Calculations on a substitutional silver atom in diamond (carbon) (charge +2, spin 1/2, about C3v symmetry, nucleus: C with 4 C at 1.52 to 1.54 Å, 5.45 Å from the atom with the most spin, mean of 3 alike) with PBEsol on HSE06 geometries yield an isotropic ¹³C hyperfine coupling constant of 5.84 MHz, an anisotropic ¹³C HFC A_aniso (A∥ = A_iso + 2A_aniso) of 1.11 MHz and a local spin population from Voronoi analysis of 0.008 electrons. With r2SCAN on HSE06 geometries, we obtain for substitutional magnesium on the silicon site neighboring substitutional magnesium on the silicon site in 4H-silicon carbide (4H polytype, charge -1, spin 3/2, on the hexagonal site of Si and the quasi-cubic site of Si, about C1 symmetry, nucleus: C with 3 Si at 1.85 to 1.87 Å and 1 Mg at 2.17 Å, 3.52 Å from the atom with the most spin) (remark: in a test radical the isotropic part was over 25% off the all-electron value) an isotropic ¹³C hyperfine coupling constant of 25.9 MHz and an anisotropic ¹³C HFC A_aniso (A∥ = A_iso + 2A_aniso) of 16.4 MHz. Calculations on substitutional carbon on the oxygen site neighboring substitutional fluorine on the oxygen site in ferroelectric orthorhombic hafnium oxide (charge 0, spin 1/2, on the O site with 3 Hf at a mean 2.10 Å and the O site with 4 Hf at a mean 2.18 Å, about C1 symmetry, nucleus: C with 4 Hf at 2.14 to 2.23 Å, part of the defect and with the most spin) with PBEsol on HSE06 geometries (remark: this charge is never the stable one; the electron may be partly the host's own) yield an isotropic ¹³C hyperfine coupling constant of 33.4 MHz, an anisotropic ¹³C HFC A_aniso (A∥ = A_iso + 2A_aniso) of 53.3 MHz and a local spin population from Voronoi analysis of 0.621 electrons. With PBEsol on HSE06 geometries, we obtain for substitutional carbon on the aluminum site neighboring substitutional carbon on the oxygen site in α-alumina (charge 0, spin 1/2, about C1 symmetry, nucleus: C with 1 C at 1.34 Å and 3 Al at 2.06 to 2.23 Å, part of the defect and with the most spin) an isotropic ¹³C hyperfine coupling constant of 40.0 MHz, an anisotropic ¹³C HFC A_aniso (A∥ = A_iso + 2A_aniso) of 61.8 MHz and a local spin population from Voronoi analysis of 0.639 electrons.